Ag-Cu-Sn compound AgCu₂Sn in Amm2, orthorhombic, +1% equibiaxial strain in (100)
functional: PBEsol
density of states within about 0.2 eV of the Fermi energy: 0.260 states/eV per atom
E_strain: 1.131 meV atom⁻¹
average in-plane stress (tensile positive): 1.241 GPa

nickel tungsten oxide Ni₃WO₆ in R3, rhombohedral
functional: PBE+U
maximum site-projected spin moment: 1.790 μ_B

cubic double perovskite Ba₂BiTaO₆
functional: PET-MAD-S 1.6+D3(BJ) (machine-learned potential)
min. optical phonon freq. at Γ (imag. as negative): -143.3 cm-1

lead bismuth selenide Pb₂Bi₂Se₅ in P3̄m1, trigonal, +2% equibiaxial strain in (0001)
functional: rev-vdW-DF2
lattice constant a: 4.332 Å
lattice parameter c: 16.38 Å
density: 7.655 g/cm3
mean nearest-neighbor separation: 2.998 Å
shortest Pb–neighbor distance in the first coordination shell: 3.074 Å
longest Pb–X distance (X = first-shell neighbor): 3.085 Å
observed: unstrained Pb2Bi2Se5 (Pb2Bi2Se5 type, P-3m1): a = 4.22, c = 16.42 Å

Co2GeSi in P21, +1.5% uniaxial strain along [100], other dimensions held
functional: PBEsol
calculated Eg: 0.00 eV

PdPb2 in I4/mcm, -1% biaxial strain in the (001) plane
functional: PET-OMat-S (machine-learned potential)
E_strain: 1.567 meV atom⁻¹
average in-plane stress (tensile positive): -1.044 GPa

Cd2SSe in P3m1
functional: PBEsol
remark: without LO-TO splitting
maximum zone-center phonon frequency (no LO-TO splitting): 262 cm-1

calcium manganese iron phosphide CaMnFeP₂ in I4̄m2, tetragonal
functional: WC
density of states within about 0.2 eV of the Fermi energy: 0.875 states/eV per atom

ZrTi₂GeO₈ in Cm, monoclinic, sheared by +4.5% between the [100] and [010] axes
functional: PBE
calculated direct band gap: 2.714 eV

Ru-Fe-Ni compound RuFe₂Ni in P4/mmm, tetragonal
functional: PBE
remark: doubtful
formation energy per atom: 0.14 eV atom⁻¹

zirconium titanium nitride ZrTi₂N₃ in Immm, orthorhombic, -3% strain along the [010] axis, no transverse cell relaxation
functional: optB88-vdW
calculated Eg: 0.00 eV

Fe-Co compound Fe₇Co in Im3̄m, cubic, uniaxial strain ∥ [110]: -2%
functional: MACE-MPA-0 (machine-learned potential)
volume: 11.7 A^3/atom